Computed values

At the r²SCAN level, lead zinc niobate (space group No. 8) shows a D_calc of 8.25 g/cm³, a decomposition energy (negative if stable) of 32 meV atom⁻¹ and an atomization energy per atom of 5.31 eV per atom.
At the r²SCAN level, AgGaS2 (space group Pna21) shows a D_calc of 4.64 g/cm³, a decomposition energy (negative if stable) of -68 meV atom⁻¹ and an atomization energy per atom of 3.52 eV per atom. Experiment gives AgGaS2 (chalcopyrite, I-42d) a density of 4.72 g/cm³ (X-ray).
At the r²SCAN level, cotunnite-type barium hydride shows a D_calc of 4.17 g/cm³, a decomposition energy (negative if stable) of -225 meV atom⁻¹ and an atomization energy per atom of 2.87 eV per atom. When it is measured, the density is 4.21 g/cm³ (298 K).
At the r²SCAN+U+rVV10 level, calcium manganese oxide (Ca3Mn2O7) (space group No. 36) shows a D_calc of 4.31 g/cm³ and a decomposition energy (negative if stable) of 0 meV atom⁻¹.
According to r²SCAN, AuAl31O48 (space group R3) has a D_calc of 4.33 g/cm³, a decomposition energy (negative if stable) of 38 meV atom⁻¹ and an atomization energy per atom of 6.31 eV per atom.
According to r²SCAN+rVV10, GdV2O4 (space group I41/amd) has a D_calc of 6.78 g/cm³, a decomposition energy (negative if stable) of 57 meV atom⁻¹, an atomization energy per atom of 6.63 eV per atom and an electronic DOS g(E_F) of 0.10 per eV per atom.
According to r²SCAN+rVV10, SbS2 (space group C2/m) has a D_calc of 4.30 g/cm³, a decomposition energy (negative if stable) of 7 meV atom⁻¹ and an atomization energy per atom of 3.24 eV per atom.
At the r²SCAN+rVV10 level, lanthanum tin telluride (La3SnTe2) (space group No. 15) shows a D_calc of 6.34 g/cm³, a decomposition energy (negative if stable) of -13 meV atom⁻¹, an atomization energy per atom of 5.13 eV per atom and an electronic DOS g(E_F) of 0.37 per eV per atom.
At the r²SCAN level, intermetallic CaScBi (space group No. 139) shows a D_calc of 5.62 g/cm³, a decomposition energy (negative if stable) of -6 meV atom⁻¹, an atomization energy per atom of 3.62 eV per atom and an electronic DOS g(E_F) of 0.46 per eV per atom.
At the r²SCAN level, calcium nickel oxide (CaNi4O6) (space group No. 63) shows a D_calc of 5.76 g/cm³, a decomposition energy (negative if stable) of 44 meV atom⁻¹, an atomization energy per atom of 4.92 eV per atom and an electronic DOS g(E_F) of 0.27 per eV per atom.
At the r²SCAN+rVV10 level, TiTaSe (space group P4/nmm) shows a D_calc of 9.17 g/cm³, a decomposition energy (negative if stable) of 339 meV atom⁻¹, an atomization energy per atom of 5.86 eV per atom and an electronic DOS g(E_F) of 0.52 per eV per atom.
At the r²SCAN+rVV10 level, Ti4Zn2N (space group Fd-3m) shows a D_calc of 5.84 g/cm³, a decomposition energy (negative if stable) of 81 meV atom⁻¹, an atomization energy per atom of 4.71 eV per atom and an electronic DOS g(E_F) of 0.70 per eV per atom.
According to r²SCAN, intermetallic CaGdPt4 (space group No. 216) has a D_calc of 14.44 g/cm³, a decomposition energy (negative if stable) of 5 meV atom⁻¹, an atomization energy per atom of 5.89 eV per atom and an electronic DOS g(E_F) of 0.72 per eV per atom.
At the r²SCAN level, tantalum molybdenum carbide (TaMoC) (space group No. 12) shows a D_calc of 12.16 g/cm³, a decomposition energy (negative if stable) of 54 meV atom⁻¹, an atomization energy per atom of 7.48 eV per atom and an electronic DOS g(E_F) of 0.37 per eV per atom.
At the r²SCAN level, intermetallic Fe4Pd5 (space group No. 139) shows a D_calc of 9.99 g/cm³, a decomposition energy (negative if stable) of 41 meV atom⁻¹, an atomization energy per atom of 4.44 eV per atom and an electronic DOS g(E_F) of 0.86 per eV per atom.
At the r²SCAN level, Pd6ZnBi (space group P4/mmm) shows a D_calc of 11.95 g/cm³, a decomposition energy (negative if stable) of 19 meV atom⁻¹, an atomization energy per atom of 3.84 eV per atom and an electronic DOS g(E_F) of 0.73 per eV per atom.
According to r²SCAN, Hf36NiSi17C18 (space group No. 38) (non-spin-polarized) has a D_calc of 10.68 g/cm³, an atomization energy per atom of 7.08 eV per atom and an electronic DOS g(E_F) of 0.353 per eV per atom.
According to r²SCAN, hafnium zinc antimonide (Hf2ZnSb3) (space group No. 115) has a D_calc of 9.86 g/cm³, a decomposition energy (negative if stable) of 0 meV atom⁻¹, an atomization energy per atom of 4.09 eV per atom and an electronic DOS g(E_F) of 0.45 per eV per atom.
At the r²SCAN level, titanium tantalum carbide (Ti3Ta2C4) (space group No. 12) shows a D_calc of 8.72 g/cm³, a decomposition energy (negative if stable) of 18 meV atom⁻¹, an atomization energy per atom of 7.60 eV per atom and an electronic DOS g(E_F) of 0.33 per eV per atom.
At the r²SCAN+U level, Mg4Fe3SnP16O48 (space group P-1) shows a D_calc of 3.06 g/cm³ and a decomposition energy (negative if stable) of 24 meV atom⁻¹.
According to r²SCAN, barium yttrium manganese oxide (Ba2YMn3O8) (space group No. 123) has a D_calc of 6.18 g/cm³, a decomposition energy (negative if stable) of 14 meV atom⁻¹, an atomization energy per atom of 5.64 eV per atom and an electronic DOS g(E_F) of 0.12 per eV per atom.
According to r²SCANh, Zn11GeMo12O48 (space group C2) (no spin) has a D_calc of 5.81 g/cm³.
According to r²SCAN+U+rVV10, cobalt aluminum oxide (CoAlO3) (space group No. 11) has a D_calc of 4.51 g/cm³ and a decomposition energy (negative if stable) of 174 meV atom⁻¹.
According to r²SCAN+rVV10, BiSc7S5 (space group Cmcm) has a D_calc of 4.57 g/cm³, a decomposition energy (negative if stable) of 17 meV atom⁻¹, an atomization energy per atom of 5.45 eV per atom and an electronic DOS g(E_F) of 0.64 per eV per atom.